Computed values

Ti<sub>2</sub>Mn<sub>2</sub>VNiAl<sub>2</sub> in P-4m2; DFT-r2SCAN; density of states within about 0.2 eV of the Fermi level: 0.575 states/eV per atom; spin polarisation near the Fermi level: 9.51 %; largest spin moment on one atom: 3.366 μB
Ag<sub>2</sub>B in P6<sub>3</sub>/mmc; DFT-PBEsol (remark: without LO-TO splitting); highest zone-center phonon frequency: 458 cm⁻¹
Sr<sub>4</sub>Al<sub>2</sub>Ge<sub>2</sub>BiAs in Pm; DFT-r2SCAN (remark: doubtful: it includes the strain energy of another functional's geometry); formation energy: -0.7 eV per atom
Ti<sub>2</sub>MoCo<sub>6</sub>Ni<sub>3</sub> in R3m; DFT-r2SCAN; volume: 11 Å³ per atom